Calculations on Zn₃CuO₄ (space group Pc, monoclinic) with r2SCAN+U+rVV10 yield a formation energy per atom of -1.4 eV atom⁻¹. Calculations on In₃La₂N₅ (space group R3̄m, rhombohedral) with r2SCAN yield a theoretical density of 7.75 g/cm^3, a formation energy with respect to competing phases of 147 meV atom⁻¹ and a cohesive energy per atom of 4.43 eV atom⁻¹. With r2SCAN, we obtain for Zn₃CoFe₂Sr₃As₆ (space group Pmmn, orthorhombic) a net magnetization of 0.0 Bohr magnetons per atom. With r2SCAN+rVV10, we obtain for PrZrCl7 (space group P-1) a theoretical density of 2.85 g/cm^3 and a formation energy with respect to competing phases of 62 meV atom⁻¹.